First-principles data

- trigonal KNaIrCl6 in P-31c: r2SCAN+rVV10 volume per atom 27.3 A^3/atom
- triclinic C30H34Co2N4O8 in P-1: r2SCAN+rVV10 calculated electronic band gap 1.59 eV
- tetragonal Sr2NiPd3Ge4 in P-4m2: DFT-r2SCAN volume per atom 19.3 A^3/atom
- hexagonal Sc6MnSb2 in P-62m: DFT-r2SCAN elastic constant C11 131 GPa, elastic constant C12 43.6 GPa, elastic constant C13 46.9 GPa, elastic constant C33 85.2 GPa, elastic constant C44 53.7 GPa
- hexagonal SmPdIn in P-62m: DFT-r2SCAN ρλ along the worst axis 25.1 ×10⁻¹⁶ Ω m²
- monoclinic MgCo3O6 in C2: r2SCAN+U ⟨q_Bader⟩(Mg) 1.78 e, ⟨q_Bader⟩(Co) 1.55 e, ⟨q_Bader⟩(O) -1.07 e
- rhombohedral Na4HgP2 in R-3m: r2SCAN with spin–orbit coupling SOC-induced valence-band spin splitting 0.00 meV, linear-in-k valence-band spin-splitting parameter 0.00 eV Å, CB spin splitting 0.00 meV, conduction-band spin-splitting coefficient α 0.00 eV Å
- La8Zn2Al in C2/m: DFT-r2SCAN zinc electric field gradient (V_zz) -2.70 ×10²¹ V/m², asymmetry parameter of the electric field gradient at Zn 0.23, Zn quadrupolar coupling magnitude 7.95 MHz, highest NQR transition frequency for Zn 2.36 MHz, aluminum electric field gradient (V_zz) -1.45 ×10²¹ V/m², asymmetry parameter of the electric field gradient at Al 0.58